Simulation summary

| crystal | symmetry | system | theory | remark | static dielectric constant | observed |
|---|---|---|---|---|---|---|
| α-quartz silicon dioxide | P3₂21 | -1.2% equibiaxial strain in (0001) | DFT (PBEsol) | - | 4.7 | unstrained SiO2 (quartz, P3121): static permittivity 4.5 (at 1.8 GHz) |
| HfZrTi₂O₈ | Cm | -3% axial strain in the [010] direction | DFT (PBEsol) | - | 18.4 | - |
| Mg₂ZnO₃ | P3̄m1 | -1.5% strain along [0001], no Poisson relaxation | DFT (PBEsol) | - | 13.1 | - |
| AlGaO₃ | R3c | +2% equibiaxial strain in (112̄0) | DFT (PBEsol) | - | 13.5 | - |
| cubic barium chloride | Fm3̄m | +1% axial strain in the [001] direction | DFT (PBEsol) | - | 7.5 | unstrained BaCl2 (Pnma): static permittivity 9.81 (298 K) |
| BaMg₂P₂ | P3̄m1 | +1.2% equibiaxial strain in (101̄0) | DFT (PBE) | - | 17.0 | - |
| beta-sodium disulfide | - | biaxially strained by +3% in the (112̄0) plane, cell otherwise fixed | DFT (PBEsol) | doubtful | 8.6 | - |
| MgZnO2 | P3m1 | -1% uniaxial strain along [1-100] | DFT (PBE) | - | 7.8 | - |
| tetragonal PTO | P4mm | - | DFT (PBEsol) | doubtful | 77.6 | static permittivity 200 (tetragonal perovskite, 298 K) |
| wurtzite cadmium sulphide | - | -0.75% equibiaxial strain in (0001) | DFT (PBE) | doubtful | 10.0 | unstrained CdS (P63mc): static permittivity 9.02 (300 K, for shear acoustic mode) |
| GaAlN₂ | P3m1 | -0.75% equibiaxial strain in (112̄0) | DFT (PBE) | - | 9.5 | - |
| double perovskite BYNO | - | -0.75% equibiaxial strain in (110) | DFT (PBE) | - | 74.8 | unstrained Ba2YNbO6 (Fm-3m): static permittivity 33 (at 1 MHz) |
| InAlN₂ | Pmn2₁ | - | DFT (PBEsol) | doubtful | 11.2 | - |
| strontium hafnate (SrHfO₃) | Pm3̄m | same cell size and shape as SrTiO₃ | DFT (PBE) | - | 198.5 | unstrained SrHfO3 (Pnma): static permittivity 31 (ceramic, at 1 MHz) |
| RbO₃Br | R3m | - | DFT (PBE) | - | 6.6 | - |
| Na3VO4 | I-42m | +2.4% biaxial strain in the (001) plane | DFT (PBE) | - | 6.1 | - |